Simulation summary

Q: What does HSE06 give for Sc2C3N6 (R32)?
A: The arithmetic mean of the Voigt and Reuss shear moduli is 35.39 GPa, the Young's modulus E in the Hill approximation is 94.74 GPa, the elastic modulus C$_{11}$ is 104.4 GPa, the elastic modulus C$_{12}$ is 56.34 GPa, the elastic modulus C$_{13}$ is 89.41 GPa and the elastic modulus C$_{33}$ is 358.7 GPa.

Q: What does MACE-MPA-0 (machine-learned potential) give for ordered ScSi$_{0.25}$Ge$_{0.75}$ (Cm, #8)?
A: The arithmetic mean of the Voigt and Reuss shear moduli is 66.63 GPa, the Young's modulus E in the Hill approximation is 160.0 GPa, the largest normal-mode wavenumber at the simulation cell's Brillouin-zone center is 291.0 cm⁻¹, the ΔH$_{mix}$ relative to ScSi (Cmcm) and ScGe (Cmcm) is 6.204 meV/atom, the Poisson's ratio (Voigt–Reuss–Hill average) is 0.201 and the longitudinal sound velocity v$_{l}$ (polycrystalline) is 6.174 km/s.

Q: What does SevenNet-0 (machine-learned potential) give for RbScO2 (I-42d)?
A: The arithmetic mean of the Voigt and Reuss shear moduli is 19.15 GPa, the Young's modulus E in the Hill approximation is 50.33 GPa, the elastic modulus C$_{11}$ is 83.50 GPa, the elastic modulus C$_{12}$ is 24.51 GPa, the elastic modulus C$_{13}$ is 37.29 GPa and the elastic modulus C$_{33}$ is 48.74 GPa.

Task: estimate the PBEsol result for Ca$_{2}$MgMoO$_{6}$ (Fm$\bar{3}$m, #225).
Answer: arithmetic mean of the Voigt and Reuss shear moduli 80.53 GPa, Young's modulus E in the Hill approximation 204.7 GPa, elastic modulus C$_{11}$ 280.1 GPa, elastic modulus C$_{12}$ 83.22 GPa, elastic modulus C$_{44}$ 70.39 GPa and largest normal-mode wavenumber at the simulation cell's Brillouin-zone center 876.3 cm⁻¹

Task: estimate the PET-OMAD-S (machine-learned potential) result for Y3Ag2Al (P4/mmm).
Answer: arithmetic mean of the Voigt and Reuss shear moduli 29.27 GPa, Young's modulus E in the Hill approximation 76.40 GPa, elastic modulus C$_{11}$ 88.00 GPa, elastic modulus C$_{12}$ 52.55 GPa, elastic modulus C$_{13}$ 54.74 GPa and elastic modulus C$_{33}$ 88.23 GPa

Q: What does PET-MAD-S 1.6+D3(BJ) (machine-learned potential) give for geikielite (MgTiO3) (R-3)?
A: The arithmetic mean of the Voigt and Reuss shear moduli is 94.48 GPa, the Young's modulus E in the Hill approximation is 239.9 GPa, the elastic modulus C$_{11}$ is 329.5 GPa, the elastic modulus C$_{12}$ is 137.1 GPa, the elastic modulus C$_{13}$ is 89.46 GPa and the elastic modulus C$_{33}$ is 283.7 GPa.

Q: What does PET-OMat-S (machine-learned potential) give for La3Zn2Al (P4/mmm)?
A: The arithmetic mean of the Voigt and Reuss shear moduli is 23.18 GPa, the Young's modulus E in the Hill approximation is 59.45 GPa, the elastic modulus C$_{11}$ is 62.00 GPa, the elastic modulus C$_{12}$ is 37.31 GPa, the elastic modulus C$_{13}$ is 37.31 GPa and the elastic modulus C$_{33}$ is 61.80 GPa.

Q: What does PET-OMat-S (machine-learned potential) give for Ni$_{2}$Zr$_{3}$Ge$_{4}$ (C2/m, #12)?
A: The arithmetic mean of the Voigt and Reuss shear moduli is 64.53 GPa, the Young's modulus E in the Hill approximation is 167.5 GPa, the Poisson's ratio (Voigt–Reuss–Hill average) is 0.298, the longitudinal sound velocity v$_{l}$ (polycrystalline) is 5.457 km/s, the transverse sound velocity v$_{t}$ of the polycrystalline aggregate is 2.929 km/s and the Debye temperature from elastic constants is 380.8 K.